DFT results

InPdTi2 (P21/m) by r2SCAN meta-GGA → average atomic basin volume of titanium from Bader analysis 12.6 Å^3, average atomic basin volume of palladium from Bader analysis 22.5 Å^3, average atomic basin volume of indium from Bader analysis 21.6 Å^3
RuSnAcO6 (P-31c), 99Ru Mössbauer parameters by r2SCAN meta-GGA → chemical isomer shift of Ru relative to ruthenium metal 0.07 mm/s, electric quadrupole interaction parameter eQV_zz for ruthenium 0.07 mm/s, EFG tensor eigenvalue Vzz for Ru 0.85 ×10²¹ V/m², asymmetry parameter η of the Ru EFG tensor 0.30
C16H18ClNO (P-1) by r2SCAN+rVV10 → average partial charge on carbon by Bader partitioning 0.12 e, average partial charge on hydrogen by Bader partitioning 0.05 e, average partial charge on oxygen by Bader partitioning -1.26 e, average partial charge on nitrogen by Bader partitioning -1.26 e, average partial charge on chlorine by Bader partitioning -0.25 e
LaFr3Cl6 (P42/m) by r2SCAN+rVV10 → average atomic basin volume of francium from Bader analysis 41.9 Å^3, average atomic basin volume of lanthanum from Bader analysis 20.4 Å^3, average atomic basin volume of chlorine from Bader analysis 35.4 Å^3